compound; space group; functional; mean atomic volume [Å³ per atom]
monoclinic GaInFe16; C2/m, monoclinic; DFT-PBEsol; 11.5
chalcopyrite BeGeAs2; -; DFT-r2SCAN; 19.8
CaMg3Ge8O20; Pm; SevenNet-0 (machine-learned potential); 10.7
rhombohedral Mo2WV2; R-3m, rhombohedral; PET-OMAD-S (machine-learned potential); 14.4